| formula | symmetry | case | functional | remark | isotropic hyperfine coupling constant of ¹⁷⁷Hf [MHz] | ¹⁷⁷Hf anisotropic hyperfine parameter b (A∥ = a + 2b) [MHz] |
|---|---|---|---|---|---|---|
| monoclinic hafnium(IV) oxide | P2₁/c, monoclinic | As on the O site, charge 0, spin 1/2, on the O site with 3 Hf at a mean 2.08 Å, about C1 symmetry, nucleus: Hf with 6 O at 2.06 to 2.28 Å and 1 As at 2.50 Å, 2.5 Å from the atom with the most spin | DD-PBE0 on HSE06 geometries | this charge is never the stable one; the isotropic part lacks core polarization | 87.9 | 8.31 |